MgTi5 [P-6m2] was studied in HSE06 (remark: doubtful: it includes the strain energy of another functional's geometry), where its E_form equals 0.06 eV atom⁻¹.